First-principles data

Within PBEsol, Sr3Ga4 (No. 71) is found to have a DOS near EF (about ±0.2 eV) of 0.679 states/eV per atom, a modulus of rigidity (Hill average) of 23.03 GPa, an aggregate Young's modulus Y (VRH) of 57.18 GPa, an isotropic Poisson ratio (VRH) of 0.241, a longitudinal sound velocity vl (polycrystalline) of 3.832 km s⁻¹ and a transverse elastic wave velocity in the polycrystal of 2.238 km s⁻¹. VRh2Cu (No. 40) (constrained to the VRh2Pt lattice) was studied in r²SCAN, where its DOS near EF (about ±0.2 eV) equals 0.578 states/eV per atom. Cu3RhAl4 (No. 65) was studied in SCAN, where its DOS near EF (about ±0.2 eV) equals 0.200 states/eV per atom. RuRhZnSn (F-43m) was studied in HSE06, where its DOS near EF (about ±0.2 eV) equals 0.228 states/eV per atom, its average Fermi velocity equals 9.864 10⁵ m/s, its isotropic Poisson ratio (VRH) equals 0.285, its longitudinal sound velocity vl (polycrystalline) equals 5.565 km s⁻¹, its transverse elastic wave velocity in the polycrystal equals 3.052 km s⁻¹ and its Debye temperature from elastic constants equals 412.7 K.